First-principles data

Formula	Symmetry	Case	Theory	Distance from Si to its farthest first-shell neighbor [Å]	Relative change in the (001) interplanar spacing [%]
Ni4GeSi3	P21	-4.5% biaxial strain in the (001) plane	DFT-PBEsol	2.755	6.649